Simulation summary

orthorhombic MnCoSi (space group Pnma), at 600 K by r²SCAN => median free path ℓ of the phonons that carry heat 16 nm, median phonon group velocity (heat-carrying modes) 3.2 km s⁻¹, median lifetime of the phonons responsible for heat conduction 5.4 ps
CaPtTeO6 (space group P312), valence-band holes by HSE06 + spin-orbit coupling (remark: The holes are so heavy that they may hop rather than move in bands, which the calculation assumes) => (S²σ/τ)_max at T = 300 K 14 ×10¹⁰ W/(m K² s), (S²σ/τ)_max at T = 600 K 16 ×10¹⁰ W/(m K² s), (S²σ/τ)_max at T = 900 K 16 ×10¹⁰ W/(m K² s)
ThSiS (space group I4/mmm) by r2SCAN + spin-orbit coupling (remark: The undoped crystal's own electrons and holes change the coefficient by 10 μV/K or more up to 10²¹ per cm³ at 300 K, up to 10²¹ at 600 K and up to 10²¹ at 900 K, and the second set's often at heavier doping and lower temperature too. Those values hang on the overlap, and on giving electrons and holes the same relaxation time. r2SCAN can close a real gap. HSE06 gives these bands no gap) => thermopower S (undoped, T = 300 K) 51 μV/K, thermopower S (undoped, T = 600 K) 61 μV/K, thermopower S (undoped, T = 900 K) 46 μV/K
YMoN3 (space group P21/m) by r2SCAN + spin-orbit coupling => Seebeck coefficient along the maximum-conductivity direction at zero doping and T = 900 K 494 μV/K, 900 K undoped thermopower along the axis of second-highest σ -238 μV/K, thermopower S at 900 K (undoped, direction of third-highest electrical conductivity) -365 μV/K
Ag(C8H6ON4S)(PF6) (space group Cm) by r2SCAN and r2SCAN+rVV10 (remark: has imaginary modes) => ion-clamped dielectric constant 3.09, refractive index (RI) 1.76, optical anisotropy Δn 0.235, normal-incidence reflectance below the band gap 0.075, optical polarizability 28.8 Å³ per formula unit, highest LO frequency of the IR-active modes 3244 cm-1
CaRhIn4 (space group Pmma), electrons by r2SCAN + spin-orbit coupling (remark: The undoped crystal's own electrons and holes change the coefficient by 10 μV/K or more up to 10²¹ per cm³ at 300 K, up to 10²¹ at 600 K and up to 10²¹ at 900 K, and the second set's often at heavier doping and lower temperature too. Those values, of which some even have their sign reversed, hang on the overlap, and on giving electrons and holes the same relaxation time. HSE06 gives these bands no gap) => Seebeck coefficient at 900 K and a carrier concentration of 1e+18 cm⁻³ 3 μV/K, Seebeck coefficient at 900 K and a carrier concentration of 1e+19 cm⁻³ 3 μV/K, Seebeck coefficient at 900 K and a carrier concentration of 1e+20 cm⁻³ 3 μV/K, Seebeck coefficient at 900 K and a carrier concentration of 1e+21 cm⁻³ 5 μV/K
InSb2S4Cl (space group C2/m), 300 K by r2SCAN+rVV10 => lattice thermal conductivity (κ_l) along [100] 1.1 W/mK, κ_lat (b axis) 2.5 W/mK, lattice thermal conductivity along the c axis 0.64 W/mK
SrPdF4 (space group I4/mcm) by r2SCAN + spin-orbit coupling (remark: The undoped crystal's own electrons and holes change the coefficient by 10 μV/K or more up to 10¹⁸ per cm³ at 900 K, and the second set's often at heavier doping and lower temperature too. Those values hang on the gap, and on giving electrons and holes the same relaxation time. r2SCAN usually makes a gap too narrow. HSE06 gives these bands a gap of 3.58 eV; The holes are so heavy that they may hop rather than move in bands, which the calculation assumes) => undoped a-axis Seebeck coefficient at 900 K -789 μV/K, Seebeck coefficient S_c of the undoped material at 900 K -943 μV/K
Ba3AlO5 (space group I4/mcm) by r²SCAN => NN Al–O separation 1.77 Å, NN Ba–O separation 2.64 Å
ZnIn2CrO6 (space group P1), at 300 K by r2SCAN+U => cubic anharmonic force as a percentage of the harmonic force at classical thermal displacements 16, percentage of the inverse lifetime of heat-carrying phonons due to four-phonon collisions 8, percent of lattice heat conduction due to interband phonon tunneling 7
La2MgIrO6 (space group P21/c) by r²SCAN => mean vibrational wavenumber of the La sublattice 123 cm-1, mean vibrational wavenumber of the Mg sublattice 345 cm-1, mean vibrational wavenumber of the Ir sublattice 191 cm-1, mean vibrational wavenumber of the O sublattice 399 cm-1
NH4CsF2 (space group Pnma), holes by r2SCAN + spin-orbit coupling (remark: The holes are so heavy that they may hop rather than move in bands, which the calculation assumes) => Seebeck coefficient at 900 K and a carrier concentration of 1e+18 cm⁻³ 887 μV/K, Seebeck coefficient at 900 K and a carrier concentration of 1e+19 cm⁻³ 688 μV/K, Seebeck coefficient at 900 K and a carrier concentration of 1e+20 cm⁻³ 490 μV/K, Seebeck coefficient at 900 K and a carrier concentration of 1e+21 cm⁻³ 294 μV/K